DFT results

crystal & symmetry & system & theory & remark & theoretical band gap [eV] & measured \\
\hline
Li2Ga2S3Se & C2 & - & HSE & - & 3.91 & - \\
cubic Fe1 Si2 & Fm$\bar{3}$m & biaxially strained by +3.6% in the (001) plane & r²SCAN & - & 0.00 & unstrained Fe1 Si2 (β, Cmce): band gap = 0.85 eV (direct) \\
rhombohedral Al2 As3 In5 P4 & R3m & - & DD-r2SCANH+SOC & - & 1.35 & - \\
rhombohedral Mg1 O3 Zr1 & R3c & - & Hartree-Fock & - & 15.50 & - \\
tetragonal Cu2 Ge1 Mg1 Se4 & I$\bar{4}$2m & - & rSCAN & - & 0.45 & - \\
rhombohedral Al1 Si1 Te1 & R$\bar{3}$m & +3% shear, axes [1$\bar{1}$00] and [0001] & r2SCANh & - & 1.49 & - \\
triclinic Br1 Cl5 Cs1 Li1 Te1 & P1 & - & evGW0@PBEsol & - & 5.05 & - \\
CaAt2 & P-3m1 & - & HSE06+D3 & - & 3.91 & - \\
PbZn4S2Se3 & R3m & on the lattice of HgZn4S2Se3 & HSE & - & 1.78 & - \\
wolframite-type InVO$_4$ & P2/c & pressurized to 3 GPa & DFT-LDA & - & 1.64 & - \\
In2GaAlSe4 & C2 & - & HSE & - & 1.83 & - \\
cubic ordered Hg$_{0.25}$Zn$_{0.75}$Se & P$\bar{4}$3m & - & GGA-PBEsol & - & 0.57 & - \\
tetragonal Hf2 In5 Li4 Zn1 & I4/mmm & - & HISS & - & 0.00 & - \\
trigonal As2 Ca1 Mn2 & P$\bar{3}$m1 & under biaxial strain of +3% in the (0001) plane, other dimensions fixed & r²SCAN & not the ground state & 0.00 & - \\
triclinic Au1 In1 & P$\bar{1}$ & - & HSE & - & 0.00 & Au1 In1 (phase not stated): band gap = 0 eV (a metal, no gap) \\
CoNiAl2 & P4/mmm & on the lattice of CoNiZn2 & PBEsol+DMFT & - & 0.00 & - \\